Simulation summary

crystal & symmetry & theory & atomic volume [Å³ per atom] \\
\hline
CaMg$_{4}$Sn$_{3}$ & P4/mmm & r2SCAN meta-GGA & 26.6 \\
PS$_{2}$Se$_{3}$Th$_{6}$ & C2/m & r2SCAN+rVV10 & 24.9 \\
AtH$_{4}$Rb$_{5}$ & C2/m & r2SCAN+rVV10 & 32.4 \\
CuMg$_{8}$Zn$_{4}$ & I4/m & r2SCAN meta-GGA & 18.7 \\
Cl$_{4}$Hg$_{3}$In$_{4}$ & Amm2 & r2SCAN+rVV10 & 27.9 \\
GaMnNbRu & F$\bar{4}$3m & r2SCAN meta-GGA & 14.8 \\
CrCs$_{2}$S$_{4}$V & Fddd & r2SCAN+rVV10 & 29.6 \\
F$_{5}$SrTi & P2$_{1}$/c & r2SCAN+U & 13.7 \\